DFT results

α-quartz SiO2(10-10) with 7.6 vicinal silanols per nm², etch step (*O)3Si(OH) + HF(g) → (*O)3SiF + H2O(g) (HF replacing OH, with a neighbouring group of the surface as the proton's relay), 1.31 nm² cell by r2SCAN+rVV10 (remark: not checked against measurements) -> reactant adsorption energy (negative if bound) -0.68 eV, reaction energy from separated reactants to separated products -0.02 eV, reaction energy from separated reactants to adsorbed products -0.43 eV, desorption energy E_des of the volatile product 0.41 eV
H-Si(100) surface (2×1, 1 H on each dimer atom), etch step (*Si)2(*SiH)SiF + HF(g) → (*Si)(*SiH)SiF2 + *SiH (HF breaking the Si-Si back bond; biaxially strained by +2%), 1.23 nm² cell by r2SCAN+rVV10 (remark: not checked against measurements) -> reactant adsorption energy (negative if bound) -0.40 eV, E_rxn (product minus isolated reactants) -0.96 eV